3C-silicon carbide (F4̄3m), Ag on the Si site (Ag_Si), M_tot = 2 μ_B at q = +1, M_tot = 3 μ_B at q = 0 | r2SCAN meta-GGA (remark: this method missed its lab check) | ε(0/+1) − E_v: 0.19 eV | E_c − ε(0/+1): 1.53 eV
F_ad on free-standing ML 2H-WSe₂ at 4% tensile biaxial strain | rev-vdW-DF2 (remark: such values missed their lab check) | ε(−1/0) − E_v: 0.50 eV | E_c − ε(−1/0): 0.60 eV | vacuum-referenced (0/-1) charge transition level: -4.93 eV